First-principles data

r2SCAN run on NiGa/InP(001) interface finished: interfacial energy per unit area (γ_int) = 0.80 J/m²
r2SCAN run on PtSn4/6H-SiC(000-1) interface finished: interfacial energy per unit area (γ_int) = 1.61 J/m²
r2SCAN run on ZrSi2/AlAs(001) interface finished: interfacial energy per unit area (γ_int) = 0.05 J/m²
r2SCAN run on Nb3Sb on 4H-SiC(0001) finished: interfacial energy per unit area (γ_int) = 1.83 J/m²
r2SCAN run on Tb/CdS(10-10) interface finished: interfacial energy per unit area (γ_int) = -4.41 J/m²
r2SCAN run on BaSi6 on InAlAs2(110) finished: interfacial energy per unit area (γ_int) = -0.23 J/m²
r2SCAN run on PtSi/Si(001) interface, with interfacial Ca finished: interfacial energy per unit area (γ_int) = 0.37 J/m²
r2SCAN run on ScCu/GaAs(001) interface finished: interfacial energy per unit area (γ_int) = -0.72 J/m²
r2SCAN run on Ti2AlC on AlSb(001) finished: interfacial energy per unit area (γ_int) = 0.96 J/m²
r2SCAN run on LuSi/Si(001) interface, with interfacial Al finished: interfacial energy per unit area (γ_int) = 1.09 J/m²
r2SCAN run on PtSi on CdS(0001) finished: interfacial energy per unit area (γ_int) = 0.88 J/m²
r2SCAN run on LaGe/3C-SiC(110) interface finished: interfacial energy per unit area (γ_int) = 1.88 J/m²
r2SCAN run on Au/InAlP2(110) interface finished: interfacial energy per unit area (γ_int) = 0.55 J/m²
r2SCAN run on LaH2/AlGaN2(000-1) interface finished: interfacial energy per unit area (γ_int) = 0.40 J/m²
r2SCAN run on Zr2Si/AlAs(110) interface finished: interfacial energy per unit area (γ_int) = 1.04 J/m²
r2SCAN run on Pt3Sn/Si(001) interface finished: interfacial energy per unit area (γ_int) = -1.17 J/m²